1. the aqueous oxidation of the In-As bond of In(OH)2(H2O)-AsH2 (a cluster model of InAs) by H2O2, 4 further explicit waters, etchant at 1 mol/L, multistep oxidation: ωB97M-V/SMD//B3LYP-D4 (remark: this method missed its lab check; the vibrations don't confirm a saddle; includes the metal's uptake of water; the metal may hold too few waters) electronic energy of the third transition state (In–As bond breaking) with respect to the separated reactants -337.1 kJ mol⁻¹